Relaxed structures from a DFT study of the aqueous cleavage of the Si-P bond of SiF3-PH2 (a cluster model of phosphorus-doped silicon) by F⁻; 3 further explicit waters

They can include metastable forms and fragments. Learned potentials proposed many of the starting structures.

The reactants' complex (4 F, 8 H, 3 O, 1 P and 1 Si atoms, charge -1, singlet), relaxed in B3LYP-D4 in a continuum of water:
17
pbc="F F F"
F 1.111 -0.787 0.763
Si 1.175 -0.468 -0.804
F 1.019 1.118 -0.927
F -0.149 -1.107 -1.428
P 2.985 -1.173 -1.871
F -1.913 0.797 0.756
O -2.05 1.819 -1.614
O -0.095 1.713 2.353
O -2.183 -1.729 1.241
H 2.888 -2.461 -1.274
H 3.837 -0.634 -0.867
H -1.975 1.418 -0.701
H -1.134 1.93 -1.907
H -0.791 1.357 1.73
H 0.626 1.069 2.3
H -1.292 -2.104 1.209
H -2.058 -0.758 1.042

The products' complex (4 F, 8 H, 3 O, 1 P and 1 Si atoms, charge -1, singlet), relaxed in B3LYP-D4 in a continuum of water:
17
pbc="F F F"
F -0.42 3.141 -0.898
Si 0.559 2.021 -0.097
F 1.324 3.251 0.673
F 1.188 1.558 -1.54
P -1.077 -1.43 -1.805
F 1.657 0.934 0.667
O 1.452 -1.796 0.511
O -0.762 1.289 0.556
O -0.615 -0.949 2.182
H -1.668 -2.203 -2.837
H -1.136 -0.199 -2.506
H 1.678 -0.843 0.502
H 0.871 -1.898 -0.267
H -0.273 -0.772 3.071
H -0.625 0.521 1.159
H 0.125 -1.396 1.709
H -2.279 -1.23 -1.08

An intermediate (4 F, 8 H, 3 O, 1 P and 1 Si atoms, charge -1, singlet), relaxed in B3LYP-D4 in a continuum of water:
17
pbc="F F F"
F 1.713 -2.439 0.113
Si 1.535 -0.837 0.639
F 2.919 -0.935 1.511
F 0.208 -1.284 1.515
P 1.344 -0.116 -1.495
F 1.304 0.777 1.205
O -2.423 -1.714 0.35
O -1.059 2.156 0.837
O -2.062 0.58 -1.202
H 2.125 1.06 -1.385
H 2.349 -0.925 -2.079
H -1.577 -1.72 0.829
H -2.354 -0.915 -0.222
H -0.839 3.058 0.559
H -0.195 1.724 1
H -1.247 0.336 -1.676
H -1.742 1.195 -0.498

An intermediate (4 F, 8 H, 3 O, 1 P and 1 Si atoms, charge -1, singlet), relaxed in B3LYP-D4 in a continuum of water:
17
pbc="F F F"
F 2.021 0.05 2.006
Si 0.427 0.149 1.427
F -0.109 0.97 2.804
F -1.156 0.195 0.728
P -0.052 -1.971 2.324
F 0.796 1.585 0.62
O 1.071 -0.683 -0.251
O -1.81 1.642 -1.463
O 0.421 0.483 -2.514
H 1.165 -2.638 2.015
H -0.76 -2.546 1.233
H 0.834 -0.216 -1.119
H 0.806 -1.611 -0.351
H -2.647 1.296 -1.81
H -1.66 1.158 -0.62
H 1.058 1.167 -2.769
H -0.404 0.971 -2.261

A reactant or product on its own (3 F, 2 H, 1 P and 1 Si atoms, singlet), relaxed in B3LYP-D4 in a continuum of water:
7
pbc="F F F"
F 1.103 1.745 0.26
Si -0.095 0.728 -0.042
F -0.917 1.374 -1.253
F -1.064 0.846 1.226
P 0.653 -1.296 -0.544
H -0.659 -1.842 -0.463
H 0.978 -1.555 0.817
